Computed values

Crystal & Symmetry & System & Functional & Cell volume per atom [A^3/atom] \\
\hline
Mn2SeTe & No. 10 & - & PBE & 21.9 \\
PtPdSi2 & No. 31 & -2% equibiaxial strain in (001) & PBE & 15.0 \\